DFT results

When Al(CH3CH(CH2)CH3)2(Me-amd) adsorbed on Al/Ir-terminated IrAl(110) (Me-amd: N,N'-dimethylacetamidinate) is calculated with rev-vdW-DF2, the nearest surface Ir distance from adsorbate Al is 2.52 Å, the shortest Al-Al bond length at the adsorbate/surface interface is 3.01 Å, the nearest surface Al distance from adsorbate N is 2.03 Å, the nearest surface Ir distance from adsorbate N is 2.15 Å, the r_max(Al–C), adsorbate-internal bonds is 2.02 Å and the maximum C–C bond distance in the adsorbate is 1.54 Å.